First-principles data

Within r²SCAN+rVV10, dicarbonyl(methylcyclopentadienyl)(nitrosyl)molybdenum adsorbed on a full inhibitor layer of acetic acid (bound by AcOH → C2H3O2* + ½ H2; 5.6 per nm²), less one molecule per cell, on bare TiN(100) (1.78 nm² cell) (remark: its electronic state is in doubt) is found to have a minimum interatomic distance between O of the adsorbed molecule and Ti of the substrate surface of 2.18 Å, a Mo height of the precursor above the pristine layer's top heavy atom of 0.3 Å and a q_Bader of the adsorbed molecule of -0.10 e. Within HSE06-D3//r²SCAN+rVV10, WF6 adsorbed on hydroxylated m-HfO2(001), 7.6 bridging OH nm⁻² (not dissociated, surface concentration 0.95E14 cm-2) (remark: not checked against measurements) is found to have an adsorption energy, defined as E(adsorbate/surface) − E(surface) − E(free adsorbate) of -1.57 eV. Within RPA+rSE@PBEsol//r²SCAN+rVV10, aniline adsorbed on fluorinated α-Al2O3(0001), with 15.3 bridging F per nm² (coverage 0.73 per nm², intact) (remark: not checked against measurements) is found to have an adsorption energy, defined as E(adsorbate/surface) − E(surface) − E(free adsorbate) of -0.39 eV. the gas-phase reaction BCpMe2 → BCpMe + Me was studied in a collision-limit estimate on CCSD(T)//PBE0-D3(BJ) (remark: not checked against measurements), where its log₁₀ of the upper-bound high-pressure-limit rate coefficient in s⁻¹ at 200 °C equals -26.3, its log₁₀ of the upper-bound high-pressure-limit rate coefficient in s⁻¹ at 300 °C equals -18.5 and its log₁₀ of the upper-bound high-pressure-limit rate coefficient in s⁻¹ at 400 °C equals -13.0. Within scalar-relativistic CCSD(T), a neutral He atom interacting with a neutral Sb atom in vacuum (lowest-energy state found, with respect to the isolated atoms) (remark: not checked against measurements) is found to have an interatomic potential at 0.35 Å of 615.4 eV, an interatomic potential at 0.4 Å of 437.1 eV, an interatomic potential at 0.45 Å of 320.0 eV, an interatomic potential at 0.5 Å of 241.0 eV, an interatomic potential at 0.6 Å of 145.7 eV and an interatomic potential at 0.7 Å of 91.85 eV. The (110) facet of AlAs (aluminum arsenide) (F-43m, No. 216) (18.1 Å slab model cleaved across an interlayer gap of 2.01 Å, relaxed with (1×1) periodicity, each face ending in Al and As, Al atom 2.13 Å deeper than the atom nearest the vacuum) was studied in DFT (r2SCAN), where its z − z_bulk (z along the outward surface normal) equals 0.09 Å, its displacement parallel to the surface from the ideal bulk site equals 0.02 Å, its q_Bader equals 1.99 e and its closest Al-As contact equals 2.462 Å. Within RPBE, an ordered alloy with Al on 1 of 8 Ga sites in GaAs (F-43m) (neutral Ga7AlAs8 cell of symmetry F-43m, in tension along [111], other stresses relaxed) is found to have a true tensile stress at 1% strain of 1.12 GPa, a true tensile stress at 2.5% strain of 2.71 GPa, a true tensile stress at 5% strain of 5.14 GPa, a true tensile stress at 7.5% strain of 7.17 GPa, a true tensile stress at 10% strain of 8.71 GPa and a true tensile stress at 12.5% strain of 9.62 GPa. C diffusion away from the bulk at the Si-terminated CoSi2(111) surface (from the preferred subsurface site in the top 2.58 Å to the preferred adsorption site, at 2.0 C atoms per nm²) was studied in r²SCAN+rVV10 + harmonic transition-state theory on rescaled rev-vdW-DF2 geometries and vibrations (remark: not checked against measurements; the thin clean slab is slightly more stable with its upper planes slid), where its common logarithm of the first-order rate constant (s⁻¹) at 200 °C equals 10.1, its common logarithm of the first-order rate constant (s⁻¹) at 300 °C equals 10.6 and its common logarithm of the first-order rate constant (s⁻¹) at 400 °C equals 11.0. An O atom (bonded to 3 In and 1 Ga; 3.00 Å from the defect) at an O vacancy holding one H (charge +1; as H on metal; the missing O was bonded to 1 In, 1 Ga and 1 Zn; nearest metals Ga at 1.8 Å, Zn at 1.9 Å, In at 2.2 Å, Zn at 3.2 Å and Ga at 3.2 Å) in a-InGaZnO4 model prepared by cooling at 270 K/ps was studied in DFT (r2SCAN) (remark: such values missed their lab check; a learned potential made the glass), where its ¹⁷O quadrupolar coupling constant C_Q equals -2.58 MHz and its EFG asymmetry parameter η equals 0.78. Mo(NH2)(CO)5 adsorbed on the Mo/N-terminated (001) surface of β-Mo2N was studied in rev-vdW-DF2, where its shortest adsorbate-surface Mo-Mo bond length equals 2.98 Å, its shortest C–Mo bond length between adsorbate and surface equals 2.02 Å, its shortest O–Mo bond length between adsorbate and surface equals 2.13 Å, its shortest N–Mo bond length between adsorbate and surface equals 2.16 Å, its longest Mo–C bond in the adsorbed species equals 2.24 Å and its longest C–O bond in the adsorbed species equals 1.26 Å. Within HSE06 on r²SCAN+rVV10 geometries, a 5-layer stack of BN in Ab Ba Cb Ba Ab stacking (sites labeled bottom to top, uppercase for anions and lowercase for cations) (remark: not checked against measurements) is found to have an E_VBM relative to the top-surface vacuum level, at k = Γ + 0.95(K − Γ) of -6.554 eV, a wavefunction weight on layer 1 from the bottom at the valence band edge Ev of 3 %, a wavefunction weight on layer 2 from the bottom at the valence band edge Ev of 10 %, a wavefunction weight on layer 3 from the bottom at the valence band edge Ev of 73 %, a wavefunction weight on layer 4 from the bottom at the valence band edge Ev of 10 % and a wavefunction weight on layer 5 from the bottom at the valence band edge Ev of 3 %. Within harmonic transition-state theory on RPBE//rev-vdW-DF2, the reaction Ni(cyclo[CCHCHCHCH])(NO)* → Ni(NO)* + cyclo[CCHCHCHCH]* on Si-terminated NiSi2(111) is found to have a log10 of the rate constant of the forward reaction in s⁻¹ at 200 °C of 6.1, a log10 of the rate constant of the forward reaction in s⁻¹ at 300 °C of 7.8, a log10 of the rate constant of the forward reaction in s⁻¹ at 400 °C of 9.0 and a log₁₀(k_−1/s⁻¹), reverse step, per site with θ = 1 for each reacting adsorbate, T = 300 °C of 7.2. Within DFT (LDA), bilayer HfS2 (antiparallel, AbC AcB stacking) (bottom-up stacking notation, uppercase anions, clamped-ion calculation in an external out-of-plane field D/ε0 (up is positive)) (remark: not checked against measurements) is found to have a computed bandgap (applied E-field = 2 V/nm) of 0.811 eV. a 5-layer stack of WS2 in AbA BcB CaC AcA BaB stacking (sites lettered from the bottom, anions in capitals) was studied in DFT (LDA) (remark: not checked against measurements), where its lattice constant (fixed at the monolayer value) equals 3.131 Å, its electrostatic potential offset between vacuum plateaus (top minus bottom) equals -78.4 mV and its P_2D (out of plane, positive upward) equals -0.694 pC/m. SiH2Cl2(ads) → SiHCl2(ads) + H(ads) on Ti5Si3(0001) with mixed Si/Ti termination was studied in harmonic transition-state theory on rev-vdW-DF2 (remark: this method missed its lab check on barriers; the program warned about an electronic state; the saddle has no imaginary mode on a rigid slab; it probably has a faster way to split), where its log10 of the rate constant of the forward reaction in s⁻¹ at 200 °C equals 9.0, its log10 of the rate constant of the forward reaction in s⁻¹ at 300 °C equals 9.7, its log10 of the rate constant of the forward reaction in s⁻¹ at 400 °C equals 10.2 and its log₁₀(k_−1/s⁻¹), reverse step, per site with θ = 1 for each reacting adsorbate, T = 300 °C equals -1.1. Within ωB97M-V//ωB97X-D3(BJ), the gas-phase dissociative ionization e⁻ + SiCl4(PMe3) → SiCl3(PMe3) + Cl⁺ + 2 e⁻ (remark: not checked against measurements) is found to have a thermochemical threshold at 0 K of 17.22 eV.